DFT-PBEsol gives a N_O center (site 2 of 6) in monoclinic HgZnSeSO8 (space group Pm) (substitution level 1/16) a net spin moment of the cell of 1 μB and a largest spin moment on one atom of 0.558 μB.
AM05 gives an Au_Cd center (site 3 of 4) in rhombohedral Cd6SSe5 (space group R3) (substitution level 1/12) (remark: doubtful) a net spin moment of the cell of 0.481 μB and a largest spin moment on one atom of 0.105 μB.
DFT-r2SCAN predicts that a V_Al^× center (site 1 of 3) in rhombohedral GaAl3O6 (space group R3) (40-atom supercell) has a net spin moment of the cell of 3 μB and a largest spin moment on one atom of 0.508 μB.
DFT-PBEsol predicts that a C_N center in InN (substitution level 1/18) (remark: doubtful) has a net spin moment of the cell of 0.064 μB and a largest spin moment on one atom of 0.014 μB.
DFT-PBE predicts that a neutral Sc vacancy in ScAlO3 (space group R3c) (40-atom cell) has a net spin moment of the cell of 3 μB and a largest spin moment on one atom of 0.399 μB.
DFT-PBEsol predicts that a Na_Mg center (site 2 of 2) in orthorhombic Mg3CdF8 (space group Cmcm) (substitution level 1/6) (remark: doubtful) has a net spin moment of the cell of 0.124 μB and a largest spin moment on one atom of 0.066 μB.
PBE+U gives a N_O center in rhombohedral BaTiO3 (N doping level: 16.7%) a net spin moment of the cell of 1 μB and a largest spin moment on one atom of 0.805 μB.
optB86b-vdW+U gives Cu substituting for Zn (site 3 of 4) in MgZn2O3 (space group P3m1) (8.33% Cu) (remark: doubtful) a net spin moment of the cell of 1 μB and a largest spin moment on one atom of 0.563 μB.
DFT (LDA) gives a N_O center in reidite (ZrSiO4) (space group I4_1/a) (N doping level: 12.5%) a net spin moment of the cell of 1 μB and a largest spin moment on one atom of 0.709 μB.
WC gives a Co_Mn center in orthorhombic CaMn2O4 (space group Fddd) (substitution level 1/8) a net spin moment of the cell of 2 μB and a largest spin moment on one atom of 3.562 μB.
DFT-PBEsol predicts that a Hg_Al center (7-fold site) in trigonal EuGaAl2As (space group P3m1) (substitution level 1/12) has a net spin moment of the cell of 41.32 μB and a largest spin moment on one atom of 6.665 μB.
DFT (LDA) gives a neutral As vacancy in cubic BAs (space group F-43m) (32-atom cell) a net spin moment of the cell of 0.912 μB and a largest spin moment on one atom of 0.082 μB.
PBE+D3 predicts that C substituting for As (site 1 of 2) in Ga6P3As2Sb (space group P3m1) (1 in 6) (remark: doubtful) has a net spin moment of the cell of 0.242 μB and a largest spin moment on one atom of 0.036 μB.
vdW-DF gives a N_O center (site 2 of 6) in orthorhombic Hf3ZrO8 (space group Pmm2) (N doping level: 12.5%) (remark: doubtful: the moment doesn't fit the electron count, so bands are partly filled on this k-mesh) a net spin moment of the cell of 0.644 μB and a largest spin moment on one atom of 0.404 μB.
LAK gives a C_N center (site 4 of 6) in monoclinic ZnAl6SnN8 (space group Pm) (substitution level 1/16) a net spin moment of the cell of 0.998 μB and a largest spin moment on one atom of 0.169 μB.
DFT-PBE gives Hf substituting for Lu in YLuSe2F2 (space group R-3m) (1 in 4) (remark: doubtful) a net spin moment of the cell of 0.100 μB and a largest spin moment on one atom of 0.028 μB.
DFT-PBEsol gives a V_Al^× center (6-fold site) in rhombohedral Mg3Al2O6 (space group R3m) (44-atom supercell) a net spin moment of the cell of 3 μB and a largest spin moment on one atom of 0.435 μB.
PBEsol+U predicts that a Cd_Mn center (site 1 of 2) in α-Mn3O4 (substitution level 1/12) (remark: not the ground state) has a net spin moment of the cell of 47 μB and a largest spin moment on one atom of 4.569 μB.
AM05 predicts that a Cl_O center (4-fold site) in orthorhombic Na4SeSO8 (space group F222) (substitution level 1/16) has a net spin moment of the cell of 1 μB and a largest spin moment on one atom of 0.196 μB.
DFT (LDA) gives an As_S center (site 3 of 7) in trigonal Mo4S7Se (space group P3m1) (As doping level: 14.3%) (remark: doubtful) a net spin moment of the cell of 0.000 μB and a largest spin moment on one atom of 0.000 μB.
PBEsol+D3(BJ) gives a Bi_Sn center in orthorhombic SnSiO4 (space group C222_1) (substitution level 1/4) a net spin moment of the cell of 1 μB and a largest spin moment on one atom of 0.245 μB.
PBE+D3(BJ) gives Bi substituting for Se (site 3 of 4) in W3MoSe8 (space group Pmm2) (1 in 16) (remark: doubtful: the moment doesn't fit the electron count, so bands are partly filled on this k-mesh) a net spin moment of the cell of 0.672 μB and a largest spin moment on one atom of 0.091 μB.
DFT-PBEsol gives a V_Si^× center (next to 1 Ge and 3 Si) in cubic GeSi7 (space group P-43m) (32-atom supercell) (remark: doubtful: the moment doesn't fit the electron count, so bands are partly filled on this k-mesh) a net spin moment of the cell of 0.511 μB and a largest spin moment on one atom of 0.041 μB.
DFT-HSE06 predicts that a V_Sb^× center (site 2 of 2) in rhombohedral SbNiO3 (space group R3) (40-atom supercell) (remark: doubtful) has a net spin moment of the cell of 0.000 μB and a largest spin moment on one atom of 1.716 μB.